Formula, Space group, Theory, Result
HAsO3, P42nm, r2SCAN+rVV10, net magnetic moment 0.0 μB/atom
Ir2MnGa, Fm-3m, DFT-r2SCAN, magnetisation μ0M in r2SCAN 0.00 T